Calculated properties

Task: estimate the PET-OMAD-S+D3(BJ) (machine-learned potential) result for orthorhombic aluminum thiophosphate (P222) (remark: doubtful: it relaxed to a cell whose proportions differ from the given one's by over 8%).
Answer: energy relative to the I-4 structure 39.32 meV/atom